Computed values

Compound, Symmetry, measured, Theory, Calculated band-gap energy [eV]
TiWC2, R-3m, -, r2SCAN+rVV10, 0.00
Ra2BiTaO6, P4/mmm, -, hybrid DFT (HSE06), 2.11
AgCd(CO3)F, P-6c2, -, DFT (r2SCAN), 2.44
TiNiGe, "Pnma, orthorhombic", -, DFT (r2SCAN), 0.00
Ba₂Lu₂O₅, "Ima2, orthorhombic", -, hybrid DFT (HSE06), 3.88
B1 lithium fluoride, -, "band gap 13.6 eV (direct, at zone centre)", hybrid DFT (HSE06), 11.79
Cs2TlBiF6, Fm-3m, -, hybrid DFT (HSE06), 3.76
CuCo2F6, C2/m, -, r2SCAN+U, 0.82
K₂HfO₃, "C2/m, monoclinic", -, DD-r2SCANH with spin-orbit coupling, 7.22
silver(I) selenide, "Cmcm, orthorhombic", Ag2Se (β): band gap 0.07 eV, hybrid DFT (HSE06), 1.38
Hg₂SiTe₄, "I4̄2m, tetragonal", -, hybrid DFT (HSE06), 0.46
CuInF₆, "R3̄, rhombohedral", -, DFT (r2SCAN), 2.11
KLuHgF₆, "P6̄, hexagonal", -, hybrid DFT (HSE06), 5.26
VWCN, Pmm2, -, DFT (r2SCAN), 0.00
platinum(IV) sulfide, "P2₁/c, monoclinic", PtS2 (P-3m1): band gap 0.95 eV (layer-type structure), HSE06 with spin-orbit coupling, 2.40
calcium bromide chloride, "Pnma, orthorhombic", -, hybrid DFT (HSE06), 5.58